First-principles data

- gas-phase dissociation MnCp(CO)(N2) → MnCp(N2) + CO: r2SCAN-D4//ωB97X-D3(BJ) (remark: not checked against measurements; a ground state's spin is unsure) BDE at 0 K 1.59 eV
- the gas-phase dissociation 1,2,4,5-C6H2F4 → C6H2F3 (SMILES Fc1[c]cc(F)c(F)c1) + F, parent molecule: 1,2,4,5-tetrafluorobenzene: CCSD(T)//ωB97X-D3(BJ) (remark: not checked against measurements) BDE at 0 K 5.30 eV
- gas-phase dissociation Cu(nacnac)(N2) → Cu(N2) + nacnac, nacnac: N,N'-dimethyl-2,4-pentanediiminato: PBE0-D3(BJ)//ωB97X-D3(BJ) (remark: not checked against measurements; a ligand is only loosely held, with no true bond) BDE at 0 K 4.01 eV
- the gas-phase dissociation BMe3(thf) → BMe2(thf) + CH3, thf: tetrahydrofuran: PBE0-D3(BJ)//ωB97X-D3(BJ) (remark: not checked against measurements) BDE at 0 K 4.06 eV
- gas-phase dissociation Ta(NEt)F3 → TaF3 + NEt: CCSD(T)//ωB97X-D3(BJ) (remark: not checked against measurements) BDE at 0 K 5.86 eV
- gas-phase dissociation Pt(CO)2(PMe3) → Pt(CO)2 + PMe3: ωB97M-V//ωB97X-D3(BJ) (remark: not checked against measurements) BDE at 0 K 1.40 eV
- gas-phase dissociation Hf(NMe2)3(OAc) → Hf(NMe2)3 + OAc: r2SCAN-D4//ωB97X-D3(BJ) (remark: not checked against measurements) BDE at 0 K 5.49 eV
- gas-phase dissociation SiCl3(OSiMe3) → SiCl2(OSiMe3) + Cl: CCSD(T)//ωB97X-D3(BJ) (remark: not checked against measurements) BDE at 0 K 4.84 eV
- gas-phase dissociation Te(NH2)(OtBu) → Te(OtBu) + NH2: CCSD(T)//ωB97X-D3(BJ) (remark: not checked against measurements) BDE at 0 K 2.42 eV
- the gas-phase dissociation SbCl3(thf) → SbCl2(thf) + Cl, thf: tetrahydrofuran: B2GP-PLYP-D3(BJ)//ωB97X-D3(BJ) (remark: not checked against measurements) BDE at 0 K 3.40 eV
- gas-phase dissociation Cu(nacnac)(OH2) → Cu(OH2) + nacnac, nacnac: N,N'-dimethyl-2,4-pentanediiminato: ωB97M-V//ωB97X-D3(BJ) (remark: not checked against measurements) BDE at 0 K 3.64 eV
- gas-phase dissociation Sc(NH2)(OEt)2 → Sc(NH2)(OEt) + OEt: r2SCAN-D4//ωB97X-D3(BJ) (remark: not checked against measurements; a structure keeps a stray imaginary mode) BDE at 0 K 4.80 eV
- gas-phase AlCl(NiPr2) fragmenting into Al(NiPr2) and atomic chlorine: CCSD(T)//ωB97X-D3(BJ) (remark: not checked against measurements) BDE at 0 K 3.29 eV
- gas-phase dissociation GeMe2(NMe2) → GeMe2 + NMe2: CCSD(T)//ωB97X-D3(BJ) (remark: not checked against measurements; a structure keeps a stray imaginary mode) BDE at 0 K 2.09 eV
- gas-phase dissociation CoCp(CO)(thf) → CoCp(thf) + CO, thf: tetrahydrofuran: B2GP-PLYP-D3(BJ)//ωB97X-D3(BJ) (remark: not checked against measurements; a ground state's spin is unsure; spin-contaminated) BDE at 0 K 0.74 eV
- the gas-phase dissociation Cr(CO)4(NCMe) → Cr(CO)3(NCMe) + CO, NCMe: acetonitrile: PBE0-D3(BJ)//ωB97X-D3(BJ) (remark: not checked against measurements) BDE at 0 K 1.40 eV